Computed values

With r²SCAN on r²SCAN+rVV10 geometries, we obtain for a surface Ru atom (bonded to H and 9 Ru; level with the adsorbate-free surface's top heavy atom) beside intact adsorbed SiHMe3 on clean Ru(0001) (θ = 0.99 nm⁻²) (remark: at best metastable, as a reacted form is lower) a Bader charge of Ru (ground state) of 0.00 e and a Bader charge of Ru (with the core hole, counting its charge) of -0.26 e.